According to r²SCAN, Pt6GaAl (space group P4/mmm) has a resistivity times mean free path along worst axis of 11.0 ×10⁻¹⁶ Ω m².
At the r²SCAN level, L12 Fe3Ge shows a states at the Fermi level of 0.35 per eV per atom.
At the r²SCAN+rVV10 level, (HBr)2(Se2Br2) (space group P1) shows a volume of 28.2 Å³ per atom.
According to r²SCAN+U, BaSr4Fe5O15 (space group Cmmm) has a volume of 11.6 Å³ per atom.
At the r²SCAN+U shifted to the HSE06 gap level, CrTiSnO6 (space group P42nm) shows a calculated onset above band gap of 0.01 eV, an onset of direct absorption at 10 per μm of 2.63 eV, a direct absorption at 589 nm of 3.0 per μm and an efficiency of an ideal solar cell 0.5 μm thick by direct absorption of 24.5 %.
At the r²SCAN level, ScPtAlSi (space group Cmc21) shows a mean interband ε2 from 800 to 2500 nm of 22.
According to r²SCAN, Fe3Pd13 (space group Amm2) has a states at the Fermi level of 0.61 per eV per atom.
At the r²SCAN level, K4BaU3O12 (space group Im-3m) shows a nearest neighbours (U–O) of 1.91 Å, a nearest neighbours (Ba–O) of 2.51 Å and a nearest neighbours (K–O) of 3.12 Å.
According to r²SCAN, PtAg3 (space group R-3m) has a plasma frequency of 7.34 eV, a rms Fermi velocity of 10.2 ×10⁵ m/s, a resistivity times mean free path of 9.59 ×10⁻¹⁶ Ω m², a lowest plasma frequency of 6.12 eV, a highest plasma frequency of 7.87 eV and a resistivity times mean free path along best axis of 8.06 ×10⁻¹⁶ Ω m².
According to r²SCAN+rVV10, Re2NS2Cl11 (space group C2/c) has a nearest neighbours (N–S) of 1.54 Å, a nearest neighbours (S–Cl) of 2.01 Å and a nearest neighbours (Re–Cl) of 2.29 Å.
At the r²SCAN level, La2CuAu4Al3 (space group P-4m2) shows a shear modulus of 25.8 GPa, a Young's modulus of 71.4 GPa, a Poisson ratio of 0.38, a density of 9.76 g/cm³, a hydrostatic bulk modulus of 102 GPa and a universal anisotropy index of 0.98.
According to r²SCAN, W3MnB4 (space group Pmm2) has a states at Fermi level with spin-orbit coupling of 0.31 per eV per atom and a cohesive energy with spin-orbit coupling of 6.74 eV/atom.
At the r²SCAN+rVV10 level, BaTe3 (space group Pmma) shows an interband ε2 (3 eV) of 6.2 and an interband ε2 (5 eV) of 7.0.
At the r²SCAN level, YPt7P2 (space group I4/mmm) shows a field gradient Vzz (Y) of 0.25 ×10²¹ V/m², a field gradient's asymmetry (Y) of 0.00, a field gradient Vzz (P) of 1.00 ×10²¹ V/m² and a field gradient's asymmetry (P) of 0.00.
At the r²SCAN shifted to the HSE06 gap level, Sc2Se3 (space group C2/c) shows a calculated onset above band gap of 0.65 eV, an onset of direct absorption at 10 per μm of 2.50 eV, a direct absorption at 589 nm of 1.6 per μm and an efficiency of an ideal solar cell 0.5 μm thick by direct absorption of 13.4 %.
At the r²SCAN+rVV10 level, Ba4RhI2Cl (space group P2/m) shows a resistivity times mean free path along worst axis of 130 ×10⁻¹⁶ Ω m².